AuRbCsH3 (P6_3/mmc) was studied in r2SCAN, where its in-plane (ab) electron effective mass equals 1.7 m₀ and its me* along c equals 0.37 m₀. PuTl5Te4 (C2/m) was studied in r²SCAN+rVV10, where its electron effective mass along a direction 22° from [10−1] equals 0.26 m₀, its conduction-band effective mass along b equals 0.29 m₀ and its electron effective mass along a direction 18° from [101] equals 1.9 m₀. Within r²SCAN+rVV10, RbPtPaS3 (Cmcm) is found to have an electron effective mass along a of 3.9 m₀ and a me* along c of 50 m₀. Li4CrSbPo2O12 (P1) was studied in r2SCAN, where its electron effective mass along a direction 2° from [110] equals 3.7 m₀, its electron effective mass along a direction 14° from [1−10] equals 6.7 m₀ and its electron effective mass at 14° from the normal to the ab plane equals 21 m₀. Within r2SCAN, FrOH·H2O (Amm2) is found to have a conduction-band effective mass along b of 0.34 m₀, a me* along c of 0.36 m₀ and an electron effective mass along a of 0.37 m₀. CuGaSeS (I212121) was studied in r2SCAN, where its me* along c equals 0.14 m₀, its electron effective mass along a equals 0.14 m₀ and its conduction-band effective mass along b equals 0.15 m₀. MnNa2Br6 (P2_1/c) was studied in r²SCAN+U+rVV10, where its conduction-band effective mass along b equals 1.6 m₀, its electron effective mass perpendicular to the ab plane equals 1.7 m₀ and its electron effective mass along a equals 2.2 m₀. Within r2SCAN, KCaN3H6 (P2_1/c) is found to have an electron effective mass at 7° from the normal to the ab plane of 0.44 m₀, a conduction-band effective mass along b of 0.52 m₀ and a me* at 7° from a of 0.53 m₀.